Calculated properties

The etch step (*O)2SiF2 + HF(g) → (*O)SiF3 + *OH (HF breaking the Si-O back bond; once the site has reacted with 1 HF) on amorphous SiO$_{2}$ surface with 1.4 free OH/nm² (at the Si that starts bonded to F at 1.58, F at 1.58, O at 1.59 and O at 1.61 Å, whose 1.59 Å bond breaks, 1.45 nm² cell) was studied in r2SCAN+rVV10 (remark: one patch of a glass that a learned potential made; one site of one small amorphous model; the surface is metastable, as it has a lower form), where its zero-point correction to the activation barrier (from the adsorbed state) equals -0.08 eV, its zero-point correction to the transition-state energy (relative to the separated reactants) equals 0.00 eV and its zero-point correction to the adsorption energy before reaction equals 0.08 eV.
The reaction SiH3* → SiH2* + H* (further dissociation; following SiH3(NiPr2) → SiH3* + NiPr2*; the grafted Si is bonded to one Ge of the surface) on bare Ge(100), with buckled dimers (p(2×2)) (1.28 nm² cell) was studied in r2SCAN+rVV10 (remark: a structure isn't fully relaxed), where its zero-point correction to the activation barrier equals -0.12 eV.